First-principles data

Si on Mo's site in a stack of monoclinic HfO2(010) between Mo(110) electrodes, in the electrode's outer plane at interface 1, at a site bonded to 10 Mo + 1 O, 9.4×10¹³ per cm² by PBEsol (remark: one site in one model; only its sign was checked against measurements) → shift in electron barrier height (positive if the EWF increases) 0.01 eV